{"formula": "(010)-oriented MnTiVS₄ surface", "sg": "No. 8", "case": "slab thickness = 8.1 Å", "xc": "DFT (PBEsol)", "remark": "doubtful", "average distance from each atom to its closest neighbor [Å]": 2.265, "film thickness (nucleus to nucleus) [Å]": 7.776, "shortest interatomic distance [Å]": 2.160}